Q: What does BLYP give for LaNiGa3 [I4mm, #107]?
A: The electronic DOS in a window of about ±0.2 eV centered on the Fermi energy is 0.498 states/eV per atom.

Q: What does r²SCAN+rVV10 give for HfWS2Se2 [Cm, #8]?
A: The electronic DOS in a window of about ±0.2 eV centered on the Fermi energy is 0.504 states/eV per atom, the Hill shear modulus is 29.16 GPa, the Hill-averaged Young's modulus is 70.98 GPa and the ν_VRH is 0.217.

Task: estimate the PBEsol result for Li2GaMnSe4 [P2/m] (on the lattice of Li2ScMnSe4).
Answer: electronic DOS in a window of about ±0.2 eV centered on the Fermi energy 0.250 states/eV per atom, spin polarization around the Fermi energy 44.37 % and largest atomic spin magnetic moment 3.445 μB

Task: estimate the LAK result for δ-tantalum nitride [Fm-3m, #225] (at a pressure of 2.5 GPa).
Answer: electronic DOS in a window of about ±0.2 eV centered on the Fermi energy 0.406 states/eV per atom and ⟨v_F⟩ 10.06 10⁵ m/s